Calculations on Ti-site Mo in rock-salt titanium mononitride (1 in 16) with PET-MAD-S 1.6 (machine-learned potential) yield a ΔE_sub of 3.19 eV. Calculations on Ru-site Ta in KLaRu₂O₆ [Amm2] (1 in 6) with DFT (PBEsol) yield an a-axis lattice constant of 7.459 Å, a unit cell dimension b of 3.188 Å, a c-axis length of 10.24 Å, a ⟨d_NN⟩ (dopant site, 6-fold coordination) of 1.999 Å and a relative variation of the volume per atom of 1.497 %.